## a free-standing (-111) film of 6 cation layers cut from monoclinic (P21/c) ZrO2, 2×1 cell, bare, doped with 1 Si for Zr per 89 Å² cell, dopants in the outermost cation layer
one-shot HSE06 on r²SCAN+rVV10 orbitals and geometries results
remark: the same calculation in r2SCAN+rVV10 missed its lab check
seg. energy vs. mid-slab position (negative = favourable): -1.428 eV per Si